{"compound": "gaseous pentaethoxoniobium (Nb(OEt)5)", "system": "Nb atom (bonded to 5 O), single molecule in vacuum", "method": "HSE06 ΔSCF on r2SCAN+rVV10 geometries", "remark": "its lab check passed, but lacked some of these elements; less sure for a transition metal in a compound", "core-level Nb 3d5/2 binding-energy shift (relative to Nb bonded to 5 Cl in gaseous NbCl5) [eV]": -2.50}
{"compound": "wurtzite CoO(0001) with 5.7 bridging OH per nm² (a model of native cobalt oxide)", "system": "3-hexyne adsorbed, 1.40 nm² of surface per supercell", "method": "optB88-vdW//r2SCAN+rVV10", "remark": "not checked against measurements; this method nearly closes the oxide's gap", "molecular adsorption energy (negative if bound) [eV]": -0.74}
{"compound": "gaseous CuH(dmap)", "system": "name: (1-dimethylamino-2-propoxo)hydridocopper", "method": "r2SCAN-D4//ωB97X-D3(BJ)", "remark": "not checked against measurements", "vertical ionization energy [eV]": 7.99, "adiabatic ionization energy (the cation is rearranged) [eV]": 5.80, "adiabatic electron affinity [eV]": 1.56}
{"compound": "niobium–cadmium neutral-atom pair in isolation", "system": "most stable electronic state found, E = 0 for the dissociated atoms", "method": "scalar-relativistic LDA", "remark": "not checked against measurements", "interaction energy (2.2 Å apart) [eV]": 0.524, "interaction energy (2.4 Å apart) [eV]": -0.443, "interaction energy (2.6 Å apart) [eV]": -0.791, "interaction energy (2.8 Å apart) [eV]": -0.847}